Relaxed structures from a DFT study of these cases:
- an O vacancy with added 2 H near the interface of amorphous SiO2 on amorphous InGaZnO4 (model 2)
- an O vacancy near the interface of amorphous SiO2 on amorphous InGaZnO4 (model 2)

They can include metastable forms and reference structures, such as a clean host or a free molecule. Learned potentials proposed many of the starting structures, and made any amorphous part.

A periodic cell (Ga20H2In20O149Si35Zn20, charge +4), relaxed in HSE06:
246
Lattice="11 0 0 0 11 0 0 0 26.7144" pbc="T T T"
O 4.547 3.224 0.035
Zn 8.745 1.378 0.053
O 1.201 7.002 0.104
O 3.594 9.043 0.069
O 6.741 1.495 0.297
In 10.671 9.208 0.297
Zn 10.762 3.462 0.507
O 7.046 4.003 0.597
O 6.618 6.946 0.747
O 6.54 9.559 0.722
Ga 2.566 10.389 0.806
O 9.363 10.741 0.902
Zn 5.63 0.218 1.181
Zn 2.744 7.682 1.188
O 3.774 0.506 1.51
Zn 0.077 6.099 1.521
Zn 2.781 2.192 1.577
O 9.38 2.561 1.596
O 3.874 6.262 1.656
O 1.326 9.292 1.681
O 0.993 4.354 1.849
O 9.111 5.655 1.82
O 9.613 8.278 2
Zn 10.211 0.877 2.275
In 8.045 9.728 2.26
O 1.074 1.431 2.498
In 5.621 6.773 2.574
In 8.068 3.792 2.661
O 3.385 3.256 3.022
In 2.819 5.238 3.04
Ga 8.747 6.998 3.073
O 1.117 6.859 3.159
O 3.447 8.833 3.156
O 6.235 10.752 3.22
O 7.18 8.054 3.361
O 6.824 5.316 3.499
Ga 1.59 8.682 3.486
O 8.908 0.115 3.623
O 6.735 2.458 3.599
In 0.541 3.229 3.564
Ga 4.594 10.113 3.79
Zn 4.86 2.524 3.946
O 9.694 3.937 4.084
Zn 1.821 0.736 4.2
O 3.757 0.661 4.431
O 4.436 6.319 4.415
Ga 7.35 0.97 4.46
O 0.886 10.003 4.585
O 9.382 6.907 4.81
O 1.805 4.632 4.858
In 0.41 6.292 5.128
O 0.498 1.882 5.205
Ga 5.99 5.253 5.163
Zn 10.103 0.137 5.256
Zn 6.915 8.582 5.294
O 4.984 9.145 5.386
O 1.891 7.835 5.514
O 4.83 3.834 5.632
Ga 3.794 7.68 5.558
O 8.655 1.385 5.839
In 9.518 3.241 6.019
O 6.189 1.023 6.088
Ga 3.022 3.901 6.141
O 6.719 6.756 6.099
O 7.623 4.34 6.228
O 8.326 9.562 6.203
Ga 8.526 6.047 6.33
In 4.224 0.452 6.488
Ga 1.221 9.494 6.463
O 10.3 5.29 6.573
O 2.786 2.13 6.713
Zn 6.422 2.929 7.025
O 0.135 10.944 6.97
O 2.876 9.951 7.145
Ga 0.938 1.597 7.24
O 3.972 6.888 7.208
Zn 7.819 0.303 7.298
O 0.053 8.419 7.602
Ga 9.195 8.766 7.596
O 10.665 2.878 7.737
O 2.359 4.647 7.696
Zn 5.798 7.054 7.881
O 8.672 7.009 8.011
Zn 0.373 4.634 8.075
O 7.586 1.895 8.537
Ga 2.842 6.235 8.512
O 4.583 0.611 8.563
O 5.258 3.248 8.553
Zn 3.396 2.393 8.789
O 5.62 8.736 8.818
O 8.451 9.92 8.857
O 1.705 1.471 9.012
O 6.498 5.623 8.999
In 3.79 9.721 9.039
O 0.792 6.123 9.298
Ga 0.695 7.954 9.279
Ga 8.175 5.987 9.521
O 2.57 7.98 9.512
Ga 8.693 2.687 9.795
In 5.876 1.56 9.874
O 9.207 4.498 9.942
Ga 5.285 4.551 9.942
O 3.912 5.83 9.96
O 9.977 1.474 10.195
Zn 9.661 10.607 10.205
In 6.986 9.09 10.274
Ga 0.721 1.956 10.441
O 10.985 9.104 10.542
O 4.098 3.11 10.659
O 1.117 3.694 10.912
Zn 10.898 5.184 10.915
O 8.034 7.229 10.922
O 3.282 10.486 10.916
O 6.016 10.824 11.137
O 7.471 2.243 11.231
Ga 3.572 7.155 11.248
Ga 2.808 3.974 11.604
O 6.118 4.843 11.674
O 5.274 8.031 11.691
O 8.499 9.816 11.701
In 1.484 10.003 11.788
O 0.907 1 11.997
O 2.908 5.719 12.342
O 10.847 6.49 12.273
In 9.624 8.128 12.254
O 2.735 8.335 12.428
In 6.554 6.632 12.52
In 4.405 9.853 12.527
In 7.4 0.453 12.595
Zn 6.918 3.478 12.702
O 2.881 3.289 13.301
Zn 1.413 7.023 13.262
O 0.31 8.989 13.414
O 6.28 2.013 13.72
O 8.241 7.157 13.719
In 1.473 1.793 13.812
H 8.643 5.367 13.788
H 9.786 1.779 13.937
O 8.461 4.41 13.864
O 2.226 10.698 13.88
O 8.869 0.51 14.01
O 5.624 10.619 13.974
O 10.337 2.614 14.102
In 3.462 4.989 14.309
O 5.29 6.171 14.253
Si 1.059 9.838 14.615
Si 5.569 1.038 14.811
Si 9.379 3.599 15.014
O 2.165 6.446 15.082
O 4.074 1.476 15.213
O 9.057 9.11 15.195
O 0.018 10.896 15.241
Si 8.203 7.759 15.268
Si 9.404 10.686 15.284
O 1.728 2.628 15.616
Si 5.344 7.136 15.593
O 4.082 8.136 15.568
O 6.654 8.052 15.58
O 8.311 2.716 15.788
O 1.547 8.874 15.78
O 10.137 4.625 15.988
Si 2.592 7.698 16.068
O 6.412 0.98 16.185
Si 3.191 2.432 16.177
O 4.009 3.929 16.154
O 8.753 6.726 16.34
O 8.875 0.281 16.674
Si 7.829 1.5 16.758
O 5.254 6.123 16.837
Si 9.489 5.557 17.192
Si 4.779 4.702 17.432
O 2.647 7.45 17.633
O 3.123 1.917 17.669
O 6.02 3.834 17.892
O 8.458 4.676 18.04
O 7.814 2.071 18.25
O 10.529 6.237 18.194
O 0.713 0.78 18.419
O 3.706 4.856 18.589
Si 7.434 3.59 18.654
Si 1.983 1.759 18.803
O 1.388 3.195 19.23
Si 2.63 7.909 19.195
O 9.851 9.766 19.304
O 3.027 9.452 19.418
Si 10.852 0.031 19.593
O 1.17 7.541 19.744
Si 10.885 6.582 19.756
O 2.872 1.079 19.965
O 3.688 7.034 20.02
Si 3.828 5.441 20.11
O 7.361 3.699 20.242
O 9.938 1.131 20.373
O 0.152 5.166 20.503
O 9.749 7.446 20.522
Si 2.577 10.586 20.498
Si 1.274 4.003 20.629
O 0.983 10.466 20.613
O 5.285 5.174 20.652
Si 9.316 9 20.674
O 2.683 4.724 20.974
O 7.734 9.028 21.058
Si 6.485 4.432 21.389
Si 9.393 0.614 21.816
O 0.995 2.891 21.763
O 9.849 10.013 21.887
O 3.243 10.463 21.932
O 7.78 0.532 21.956
O 7.354 5.567 22.102
Si 7.28 10.006 22.296
O 5.857 3.336 22.38
O 5.693 9.87 22.401
O 10.008 1.593 22.938
Si 4.413 10.622 22.998
Si 0.436 2.323 23.147
O 4.842 1.122 23.389
O 9.508 4.939 23.389
Si 8.195 5.902 23.422
O 8.851 7.39 23.432
Si 5.237 2.65 23.672
O 7.885 9.723 23.796
O 1.332 1.253 24
O 3.848 3.348 24.203
O 0.467 3.551 24.198
O 3.854 9.9 24.335
O 0.752 6.106 24.365
Si 10.666 4.908 24.477
Si 8.867 8.626 24.466
O 7.34 5.642 24.74
O 6.312 2.834 24.88
O 3.01 7.381 24.878
O 10.29 9.077 25.035
O 5.527 8.162 25.332
Si 3.982 8.612 25.258
Si 1.895 6.368 25.459
Si 1.064 1.31 25.596
Si 3.312 3.534 25.698
O 2.613 4.963 25.893
O 8.127 8.115 25.872
O 10.092 4.908 26.023
O 10.623 1.854 26.073
O 2.227 2.378 26.25
O 1.324 10.881 26.297
Si 6.161 2.93 26.488
Si 6.63 8.251 26.493
In 8.111 5.646 26.587

A periodic cell (Ga20In20O150Si35Zn20), relaxed in r2SCAN:
245
Lattice="11 0 0 0 11 0 0 0 26.7144" pbc="T T T"
O 4.56 3.252 0.011
Zn 8.723 1.312 0.098
O 1.176 7.064 0.092
O 3.535 8.994 0.121
O 6.712 1.45 0.236
In 10.726 9.172 0.311
Zn 10.722 3.413 0.579
O 7.063 3.962 0.583
O 6.61 6.92 0.725
O 6.543 9.553 0.685
Ga 2.564 10.372 0.924
O 9.373 10.684 0.909
Zn 5.636 0.221 1.256
Zn 2.745 7.595 1.326
O 3.767 0.603 1.429
Zn 2.682 2.221 1.644
O 9.318 2.484 1.592
Zn 0.118 6.09 1.588
O 3.923 6.149 1.661
O 0.937 4.303 1.847
O 1.234 9.414 1.768
O 9.135 5.596 1.879
O 9.678 8.205 2.017
Zn 10.211 0.838 2.348
In 8.054 9.637 2.265
O 1.039 1.439 2.564
In 5.665 6.708 2.588
In 8.039 3.691 2.732
O 1.352 6.885 2.944
O 3.421 8.895 3.018
O 3.225 3.262 3.142
O 6.217 10.635 3.13
In 2.838 5.316 3.235
Ga 8.915 6.942 3.189
O 7.282 7.934 3.384
O 6.746 5.168 3.483
Ga 1.591 8.647 3.538
O 8.885 0.063 3.612
O 6.646 2.309 3.563
In 0.572 3.303 3.673
Ga 4.598 10.056 3.801
Zn 4.776 2.463 3.974
O 9.63 3.805 4.133
Zn 1.778 0.751 4.302
O 3.751 0.608 4.414
O 4.431 6.285 4.402
Ga 7.326 0.873 4.491
O 0.876 9.982 4.625
O 9.564 6.757 4.91
O 1.752 4.719 5.11
Ga 5.952 5.126 5.171
O 0.479 1.93 5.279
Zn 6.919 8.565 5.317
O 4.989 9.02 5.32
Zn 9.948 10.896 5.357
O 1.969 7.803 5.472
O 4.758 3.743 5.564
Ga 3.851 7.593 5.64
O 8.636 1.325 5.869
O 6.255 0.428 5.979
In 0.496 6.334 6.042
O 6.67 6.694 6.032
O 8.502 9.451 5.971
In 9.575 3.133 6.106
O 7.558 4.302 6.127
Ga 3.021 3.771 6.218
Ga 8.458 6.015 6.317
In 4.266 0.394 6.517
Ga 1.229 9.486 6.487
O 2.77 1.949 6.626
O 10.025 5.113 6.906
O 0.132 10.909 7.007
O 2.918 9.826 7.141
O 4.13 6.697 7.191
Ga 0.981 1.535 7.294
Zn 7.702 0.359 7.351
O 10.991 8.298 7.376
Ga 9.152 8.767 7.528
Zn 6.799 3.615 7.7
O 10.729 2.787 7.866
O 8.432 7.099 7.932
O 2.79 4.241 7.961
Zn 5.977 6.854 8.006
O 1.121 6.154 8.219
O 7.651 1.989 8.543
Ga 2.979 6.052 8.467
O 4.658 0.489 8.556
O 5.308 3.198 8.749
Zn 0.101 4.517 8.655
O 8.366 9.976 8.708
Zn 3.358 2.525 8.853
O 5.622 8.555 8.86
O 6.85 5.307 9.025
O 1.78 1.384 9.051
In 3.794 9.595 9.07
Ga 0.627 7.787 9.21
Ga 8.559 6.092 9.595
O 2.561 7.816 9.578
In 5.834 1.476 9.937
Ga 8.728 2.631 9.895
O 4.176 5.896 9.886
Zn 9.714 10.516 10.025
O 9.402 4.381 10.06
Ga 5.358 4.506 10.127
O 10.216 6.989 10.089
O 0.318 9.448 10.11
O 9.984 1.395 10.285
Ga 0.727 1.924 10.418
In 6.929 8.973 10.374
O 3.994 3.053 10.734
O 1.006 3.768 10.784
O 3.454 10.418 10.947
O 7.832 7.093 11.018
O 7.449 2.255 11.233
Ga 3.655 7.145 11.208
O 6.082 10.777 11.161
O 8.614 9.73 11.538
Ga 2.69 3.91 11.626
In 1.556 10.062 11.64
Zn 10.526 4.669 11.844
O 5.311 7.981 11.846
O 5.87 4.782 11.883
O 1.06 1.102 12.022
In 9.663 7.936 12.06
O 2.906 5.686 12.231
O 2.698 8.249 12.39
In 7.505 0.401 12.521
In 6.712 6.477 12.719
In 4.337 9.745 12.733
Zn 6.948 3.454 12.763
O 10.753 6.308 12.752
Zn 1.429 6.999 13.2
O 0.283 9.089 13.218
O 2.646 3.359 13.379
O 6.193 1.934 13.584
O 10.375 3.454 13.578
O 8.139 4.78 13.58
O 8.183 7.631 13.729
O 8.963 0.676 13.848
In 0.982 2.065 13.828
O 2.453 10.52 13.762
O 5.694 10.534 14.081
In 3.52 5.044 14.193
O 5.283 6.246 14.352
Si 1.141 9.846 14.401
Si 9.229 4.079 14.579
Si 5.639 1.012 14.783
O 0.185 0.06 14.954
O 2.209 6.447 15.07
Si 9.546 10.95 15.13
O 4.158 1.448 15.28
Si 8.182 8.088 15.281
O 8.347 2.998 15.425
O 9.024 9.45 15.357
O 4.033 8.244 15.6
O 1.649 2.459 15.684
Si 5.308 7.243 15.656
O 6.611 8.161 15.719
O 1.429 8.871 15.653
O 9.93 4.949 15.787
Si 2.526 7.747 16.002
O 6.626 1.115 16.078
Si 3.164 2.391 16.116
O 3.916 3.948 16.102
O 8.816 7.141 16.408
O 9.222 0.752 16.492
Si 8.025 1.83 16.488
O 5.119 6.209 16.898
Si 9.402 5.802 17.064
Si 4.67 4.732 17.37
O 2.517 7.536 17.593
O 3.142 1.964 17.664
O 5.929 3.88 17.835
O 8.264 5.033 17.927
O 7.995 2.397 18.002
O 10.525 6.231 18.154
O 0.721 0.78 18.413
Si 7.404 3.8 18.51
O 3.625 4.835 18.576
Si 1.992 1.778 18.771
O 1.358 3.194 19.227
Si 2.561 7.932 19.156
O 9.84 9.78 19.3
O 2.97 9.47 19.429
Si 10.835 0.058 19.578
Si 10.839 6.574 19.71
O 1.126 7.542 19.77
O 3.648 7.05 19.948
O 2.864 1.098 19.964
O 7.325 3.803 20.124
Si 3.776 5.455 20.072
O 9.902 1.141 20.369
O 0.096 5.161 20.486
O 9.695 7.442 20.484
Si 2.548 10.612 20.509
Si 1.233 4.008 20.619
O 0.951 10.515 20.639
O 5.226 5.211 20.663
Si 9.289 9.001 20.659
O 2.631 4.76 20.966
O 7.704 9.045 21.055
Si 6.46 4.45 21.335
Si 9.384 0.613 21.82
O 0.978 2.888 21.759
O 9.827 10.005 21.883
O 3.218 10.465 21.945
O 7.766 0.539 21.973
O 7.335 5.547 22.112
O 5.845 3.325 22.322
Si 7.258 10.011 22.312
O 5.669 9.886 22.423
O 10.011 1.582 22.943
Si 4.381 10.635 23.029
Si 0.445 2.315 23.16
O 4.804 1.15 23.366
O 9.508 4.928 23.385
Si 8.186 5.881 23.438
O 8.829 7.383 23.413
Si 5.221 2.679 23.649
O 7.876 9.714 23.799
O 1.342 1.246 24.007
O 3.84 3.389 24.193
O 0.478 3.555 24.19
O 0.723 6.113 24.375
O 3.84 9.927 24.377
Si 10.657 4.896 24.497
Si 8.864 8.61 24.471
O 6.311 2.845 24.842
O 7.359 5.623 24.771
O 2.974 7.412 24.842
O 10.29 9.067 25.024
O 5.49 8.158 25.332
Si 3.942 8.624 25.309
Si 1.87 6.405 25.47
Si 1.085 1.292 25.624
Si 3.305 3.561 25.709
O 2.601 4.996 25.885
O 8.113 8.091 25.855
O 10.082 4.865 26.032
O 10.63 1.829 26.079
O 2.22 2.405 26.244
O 1.387 10.864 26.296
Si 6.165 2.913 26.467
Si 6.613 8.232 26.485
In 8.137 5.629 26.656

A periodic cell (Ga20In20O150Si35Zn20), relaxed in r2SCAN:
245
Lattice="11 0 0 0 11 0 0 0 26.7144" pbc="T T T"
O 4.58 3.26 0.015
Zn 8.749 1.319 0.111
O 1.183 7.078 0.093
O 3.549 9.013 0.134
O 6.737 1.46 0.25
In 10.755 9.171 0.331
Zn 10.732 3.437 0.564
O 7.085 3.974 0.572
O 6.601 6.935 0.738
O 6.559 9.567 0.754
Ga 2.59 10.401 0.929
O 9.397 10.685 0.919
Zn 5.683 0.255 1.316
Zn 2.747 7.61 1.329
O 3.807 0.609 1.461
Zn 2.72 2.243 1.649
O 9.347 2.502 1.603
Zn 0.113 6.111 1.594
O 3.91 6.154 1.673
O 0.938 4.324 1.846
O 1.281 9.414 1.778
O 9.126 5.617 1.879
O 9.704 8.209 2.057
Zn 10.25 0.847 2.331
In 8.097 9.644 2.307
O 1.079 1.45 2.538
In 5.649 6.714 2.6
In 8.034 3.72 2.71
O 1.347 6.896 2.951
O 3.467 8.857 3.053
O 3.255 3.28 3.151
In 2.824 5.326 3.249
Ga 8.912 6.937 3.217
O 6.264 10.648 3.234
O 7.278 7.939 3.395
O 6.65 2.315 3.493
O 6.72 5.171 3.49
O 8.92 0.096 3.618
In 0.519 3.308 3.644
Ga 1.618 8.647 3.558
Ga 4.609 10.053 3.811
Zn 4.792 2.454 3.977
O 9.602 3.868 4.131
Zn 1.816 0.797 4.302
O 3.774 0.608 4.402
O 4.423 6.302 4.433
Ga 7.328 0.922 4.49
O 0.92 10.01 4.622
O 9.508 6.789 4.957
O 1.715 4.7 5.092
O 0.363 1.875 5.191
Ga 5.94 5.124 5.19
Zn 10.073 0.106 5.29
Zn 6.913 8.507 5.324
O 4.996 9.094 5.392
O 1.963 7.803 5.463
O 4.759 3.712 5.601
Ga 3.849 7.628 5.67
O 8.62 1.344 5.856
In 0.459 6.35 6.041
O 6.65 6.678 6.049
O 6.168 0.961 6.081
In 9.528 3.171 6.1
O 8.322 9.57 6.077
Ga 2.978 3.745 6.191
O 7.486 4.237 6.151
Ga 8.4 5.958 6.379
In 4.209 0.372 6.523
O 2.67 1.915 6.513
Ga 1.207 9.491 6.481
O 10.002 5.109 6.9
O 0.114 10.919 7.005
Zn 6.457 2.86 7.118
O 4.115 6.71 7.206
O 2.893 9.802 7.151
Zn 7.774 0.246 7.331
Ga 0.96 1.531 7.337
O 10.974 8.297 7.34
Ga 9.139 8.756 7.514
O 10.71 2.796 7.825
O 2.764 4.211 7.93
O 8.451 7.094 7.924
Zn 5.952 6.861 8.039
O 1.106 6.15 8.195
O 7.611 1.84 8.513
Ga 2.961 6.024 8.458
O 4.586 0.51 8.558
O 5.346 3.194 8.656
Zn 0.057 4.527 8.655
O 5.625 8.594 8.849
O 8.402 9.908 8.767
Zn 3.383 2.54 8.863
O 1.782 1.419 9.05
O 6.836 5.45 9.089
In 3.785 9.587 9.088
Ga 0.628 7.785 9.209
Ga 8.55 6.107 9.61
O 2.562 7.795 9.572
Ga 8.685 2.625 9.798
In 5.805 1.484 9.939
O 4.119 5.814 9.889
O 9.401 4.37 10.016
Ga 5.46 4.528 10.018
O 10.229 6.985 10.094
O 0.355 9.468 10.068
Zn 9.736 10.525 10.054
O 9.978 1.421 10.228
Ga 0.718 1.938 10.425
In 6.955 8.981 10.367
O 4.061 3.006 10.705
O 1.048 3.767 10.789
O 3.455 10.424 10.955
O 7.869 7.129 11.053
O 7.449 2.265 11.188
Ga 3.662 7.112 11.199
O 6.089 10.773 11.153
Ga 2.768 3.896 11.597
O 8.639 9.747 11.565
In 1.559 10.046 11.641
Zn 10.551 4.661 11.828
O 5.873 4.78 11.832
O 5.309 7.961 11.824
O 1.026 1.081 12.014
In 9.662 7.932 12.091
O 2.919 5.667 12.24
O 2.702 8.232 12.375
In 7.524 0.419 12.496
Zn 6.941 3.455 12.719
In 6.714 6.46 12.705
In 4.349 9.729 12.725
O 10.761 6.296 12.75
Zn 1.441 6.979 13.189
O 0.286 9.081 13.213
O 2.693 3.325 13.349
O 6.205 1.931 13.565
O 10.391 3.46 13.573
O 8.142 4.766 13.556
O 8.181 7.608 13.746
O 8.967 0.698 13.846
In 0.999 2.068 13.808
O 2.453 10.509 13.755
O 5.696 10.529 14.074
In 3.525 5.024 14.192
O 5.29 6.233 14.347
Si 1.141 9.839 14.397
Si 9.234 4.084 14.564
Si 5.65 1.01 14.766
O 0.188 0.054 14.95
O 2.212 6.43 15.068
Si 9.547 10.957 15.12
O 4.171 1.446 15.272
Si 8.178 8.092 15.287
O 9.011 9.46 15.339
O 8.36 3.009 15.426
Si 5.31 7.235 15.648
O 4.033 8.233 15.587
O 1.43 8.858 15.645
O 1.662 2.467 15.665
O 6.606 8.16 15.724
O 9.922 4.974 15.769
Si 2.527 7.735 15.992
O 6.636 1.121 16.063
Si 3.173 2.385 16.107
O 3.924 3.942 16.103
O 8.82 7.167 16.43
O 9.23 0.756 16.487
Si 8.033 1.835 16.479
O 5.121 6.205 16.895
Si 9.402 5.813 17.058
Si 4.675 4.73 17.369
O 2.523 7.532 17.585
O 3.14 1.956 17.655
O 5.932 3.879 17.841
O 8.266 5.035 17.918
O 7.999 2.397 17.997
O 10.525 6.227 18.156
O 0.724 0.781 18.418
Si 7.411 3.802 18.505
O 3.631 4.832 18.577
Si 1.997 1.777 18.769
Si 2.567 7.931 19.147
O 1.367 3.193 19.231
O 9.843 9.784 19.314
O 2.976 9.47 19.421
Si 10.843 0.06 19.586
Si 10.845 6.576 19.708
O 1.131 7.546 19.764
O 3.652 7.051 19.944
O 2.872 1.098 19.961
O 7.338 3.813 20.122
Si 3.785 5.457 20.07
O 9.916 1.145 20.381
O 0.107 5.165 20.488
O 9.706 7.444 20.495
Si 2.559 10.61 20.503
Si 1.244 4.012 20.62
O 0.962 10.514 20.643
O 5.236 5.218 20.663
Si 9.3 9.003 20.674
O 2.643 4.761 20.968
O 7.717 9.046 21.081
Si 6.474 4.462 21.331
Si 9.398 0.617 21.831
O 0.988 2.898 21.767
O 9.841 10.009 21.898
O 3.238 10.46 21.937
O 7.781 0.545 21.987
O 7.347 5.563 22.11
O 5.866 3.338 22.326
Si 7.275 10.018 22.334
O 5.686 9.891 22.451
O 10.026 1.587 22.956
Si 4.389 10.644 23.03
Si 0.456 2.327 23.167
O 4.804 1.164 23.357
O 9.519 4.95 23.386
Si 8.191 5.896 23.439
O 8.832 7.399 23.437
Si 5.235 2.688 23.647
O 7.894 9.733 23.824
O 1.36 1.264 24.016
O 3.86 3.405 24.198
O 0.481 3.568 24.198
O 0.745 6.125 24.375
O 3.837 9.945 24.381
Si 10.668 4.917 24.496
Si 8.873 8.624 24.497
O 6.326 2.836 24.844
O 7.358 5.634 24.769
O 3.001 7.424 24.86
O 10.304 9.068 25.049
Si 3.956 8.649 25.32
O 5.513 8.213 25.354
Si 1.888 6.418 25.475
Si 1.104 1.308 25.632
Si 3.325 3.575 25.713
O 2.617 5.008 25.892
O 8.12 8.113 25.887
O 10.089 4.894 26.031
O 10.647 1.84 26.086
O 2.243 2.418 26.251
O 1.407 10.881 26.308
Si 6.184 2.918 26.467
Si 6.622 8.264 26.523
In 8.136 5.659 26.651
